When a lithium–lutetium defect pair (Liᵢ–Lu_Hf) in monoclinic hafnia in No. 14 is calculated with HSE06 hybrid DFT (remark: some electrons of Lu_Hf–Li_i(-1) may be the host's own), the net magnetic moment of the defect with charge -1 is 1 μB.
We ran HSE06 hybrid DFT on N on C's site next to S on C's site in 4H-SiC in P63mc and found that its net magnetic moment of the defect with charge +3 is 0 μB, its net magnetic moment of the defect with charge +2 is 1 μB, its net magnetic moment of the defect with charge +1 is 0 μB and its net magnetic moment of the defect with charge 0 is 1 μB.